formula; symmetry; theory; result
Ca3UP4; P2/c, #13; r2SCAN + SOC; "valence spin splitting 0.00 meV; valence spin splitting coefficient α 0.00 eV Å; conduction spin splitting 0.00 meV; conduction spin splitting coefficient α 0.00 eV Å"
Li6CuCl8; I4/mmm, #139; HSE06; sizes of the largest moments within atomic spheres (Cu) 0.70 μB